HCHO* → CH2* + O* on Ru(0001) at a precoverage of 1.3 COD per nm², 1.59 nm² cell, cod: 1,5-cyclooctadiene by harmonic transition-state theory on optB88-vdW//rev-vdW-DF2 (remark: the same calculation in rev-vdW-DF2 missed its lab check on clean surfaces' barriers; any barrier to entering the layer is left out) => common logarithm of the reaction probability per surface collision from the gas phase at 300 °C, layer blocking not included -0.1
the reaction Al(CH3)2Cl* → Al(CH3)Cl* + CH3* on Al/Ni-terminated NiAl(110) precovered with 7.5 Cl per nm², 0.94 nm² cell by harmonic transition-state theory on r2SCAN+rVV10//rev-vdW-DF2 (remark: the same calculation in rev-vdW-DF2 missed its lab check on clean surfaces' barriers; only an estimate, as no saddle converged; may be too fast, as any rise to the separated fragments isn't counted) => common logarithm of the reaction probability per surface collision from the gas phase at 300 °C, layer blocking not included -9.9
reaction Ir(MeCp)(chd)* → Ir(cyclo[CH2CHCHCHCHCH])(MeCp)* + H* on Ir(211) precovered with 5.5 H per nm², 1.82 nm² cell, chd: 1,3-cyclohexadiene by harmonic transition-state theory on r2SCAN+rVV10//rev-vdW-DF2 (remark: the same calculation in rev-vdW-DF2 missed its lab check on clean surfaces' barriers; may be too fast, as any rise to the separated fragments isn't counted) => common logarithm of the reaction probability per surface collision from the gas phase at 300 °C, layer blocking not included 0.0
cleavage of Si3H8* into SiH3SiH2SiH2* and H* on CsCl-structured RuSi(110) with Ru/Si termination and 14.4 preadsorbed Si per nm², in-plane cell area 0.97 nm² by harmonic transition-state theory on RPBE//rev-vdW-DF2 => base-10 logarithm of the reactive sticking coefficient at 300 °C -13.8
surface reaction SiH3Cl_ad → SiH2Cl_ad + H_ad on Si-terminated MoSi2(112) (tetragonal phase) in the presence of 19.4 coadsorbed Mo per nm², in-plane cell area 1.24 nm² by harmonic transition-state theory on optB88-vdW//rev-vdW-DF2 (remark: the same calculation in rev-vdW-DF2 missed its lab check on clean surfaces' barriers; the path may rise further; only an estimate, as no saddle converged) => base-10 logarithm of the reactive sticking coefficient at 300 °C 0.0
SiH2I2* dissociation into SiH2I* and I* on Si-terminated NbSi2(10-12) with 16.3 preadsorbed F atoms per nm², in-plane cell area 1.53 nm² by harmonic transition-state theory on RPBE//rev-vdW-DF2 (remark: the layer has a lower arrangement that the search missed; the surface itself rearranges; the layer rearranges into a higher form than its reference, and a lower one may exist; may include a further rebuilding of the surface; only an estimate, as no saddle converged) => common logarithm of the reaction probability per surface collision from the gas phase at 300 °C, layer blocking not included -30.5
reaction ScCp3* → ScCp2* + (Cp)* on Al/Sc-terminated Al3Sc(111) precovered with 6.9 H per nm², in-plane cell area 2.03 nm² by harmonic transition-state theory on optB88-vdW//rev-vdW-DF2 (remark: the same calculation in rev-vdW-DF2 missed its lab check on clean surfaces' barriers; the surface itself rearranges; the search may have missed a lower arrangement of the layer; any barrier to entering the layer is left out; only an estimate, as no saddle converged; may be too fast, as any rise to the separated fragments isn't counted) => common logarithm of the reaction probability per surface collision from the gas phase at 300 °C, layer blocking not included 0.0
reaction Rh(EtCp)(cod)* → Rh(cyclo[CH2CH2CHCHCH2CHCHCH])(EtCp)* + H* on Rh(211) precovered with 7.3 CO per nm², 1.78 nm² cell, cod: 1,5-cyclooctadiene by harmonic transition-state theory on RPBE//rev-vdW-DF2 (remark: the saddle has no imaginary mode on a rigid slab; may be too fast, as any rise to the separated fragments isn't counted) => common logarithm of the reaction probability per surface collision from the gas phase at 300 °C, layer blocking not included -39.5
the reaction H2* → 2 H* on Ni/Si-terminated NiSi(111) precovered with 1.9 (EtCp) per nm², 1.54 nm² cell by harmonic transition-state theory on rev-vdW-DF2 (remark: this method missed its lab check on clean surfaces' barriers; any barrier to entering the layer is left out) => common logarithm of the reaction probability per surface collision from the gas phase at 300 °C, layer blocking not included -3.5
HCHO* dissociation to HCO* + H* on I/Mo(110) with 6.2 I atoms/nm², in-plane cell area 1.12 nm² by harmonic transition-state theory on RPBE//rev-vdW-DF2 (remark: any barrier to entering the layer is left out) => common logarithm of the reaction probability per surface collision from the gas phase at 300 °C, layer blocking not included -4.5
the reaction Ta(CH3)3Cl2* → Ta(CH2)(CH3)2Cl2* + H* on Si-terminated TaSi2(10-12) precovered with 7.9 Cl per nm², 1.53 nm² cell by harmonic transition-state theory on RPBE//rev-vdW-DF2 (remark: the surface itself rearranges; counts from the reactant's rearranged layer; the top may be too high, as its layer is in a higher form than the reactant's; may include a further rebuilding of the surface; may be too fast, as any rise to the separated fragments isn't counted) => common logarithm of the reaction probability per surface collision from the gas phase at 300 °C, layer blocking not included -35.2
reaction Pt(CH2CHCH2)2* → Pt(CH2CHCH2)* + CH2CHCH2* on Si-terminated PtSi(011) (axes b < a < c) precovered with 15.8 Si per nm², in-plane cell area 1.58 nm² by harmonic transition-state theory on r2SCAN+rVV10//rev-vdW-DF2 (remark: the same calculation in rev-vdW-DF2 missed its lab check on clean surfaces' barriers; the barrier may be far too high, as the path may not begin at the reactant's lowest pose; the surface itself rearranges; the search may have missed a lower arrangement of the layer; may be too fast, as any rise to the separated fragments isn't counted) => base-10 logarithm of the reactive sticking coefficient at 300 °C 0.0
Co(CH2CHCH2)(CO)3* → Co(CH2CHCH)(CO)3* + H* step on Si-terminated CoSi2(111) at a CH3 precoverage of 5.4 nm⁻², in-plane cell area 1.49 nm² by harmonic transition-state theory on r2SCAN+rVV10//rev-vdW-DF2 (remark: the same calculation in rev-vdW-DF2 missed its lab check on clean surfaces' barriers; the surface itself rearranges; any barrier to entering the layer is left out; may be too fast, as any rise to the separated fragments isn't counted) => common logarithm of the reaction probability per surface collision from the gas phase at 300 °C, layer blocking not included -1.8
MoBr4* → MoBr3* + Br* step on Si-terminated Mo3Si(110) at a N(CH3)2 precoverage of 3.7 nm⁻², in-plane cell area 1.35 nm² by harmonic transition-state theory on rev-vdW-DF2 (remark: this method missed its lab check on clean surfaces' barriers; the layer rearranges into a higher form than its reference, and a lower one may exist; the search may have missed a lower arrangement of the layer; any barrier to entering the layer is left out; may be too fast, as any rise to the separated fragments isn't counted) => common logarithm of the reaction probability per surface collision from the gas phase at 300 °C, layer blocking not included 0.0
SiH4* → SiH3* + H* step on Si-terminated NiSi2(111) at a CO precoverage of 7.8 nm⁻², in-plane cell area 1.15 nm² by harmonic transition-state theory on r2SCAN+rVV10//rev-vdW-DF2 (remark: the same calculation in rev-vdW-DF2 missed its lab check on clean surfaces' barriers; the layer has a lower arrangement that the search missed; counts from the reactant's rearranged layer; the top may be too high, as its layer is in a higher form than the reactant's; the layer is metastable; only an estimate, as no saddle converged) => common logarithm of the reaction probability per surface collision from the gas phase at 300 °C, layer blocking not included -6.3
reaction Ti(CH3)2Cp2* → Ti(CH3)Cp2* + CH3* on Si-terminated C54-TiSi2(111) precovered with 2.8 (Cp) per nm², in-plane cell area 1.82 nm² by harmonic transition-state theory on optB88-vdW//rev-vdW-DF2 (remark: the same calculation in rev-vdW-DF2 missed its lab check on clean surfaces' barriers; any barrier to entering the layer is left out; no saddle, and the path may rise further; may be too fast, as any rise to the separated fragments isn't counted) => common logarithm of the reaction probability per surface collision from the gas phase at 300 °C, layer blocking not included 0.0